Calculated properties

We ran r²SCANh on M-type lutetium orthotantalate (C2/c) and found that its calculated minimum vertical gap between the valence and conduction bands is 5.68 eV, its density is 9.86 g/cc and its energy relative to competing phases is -61 meV/atom. In experiments on LuTaO4 (phase not stated), the density is 9.75 g/cm³.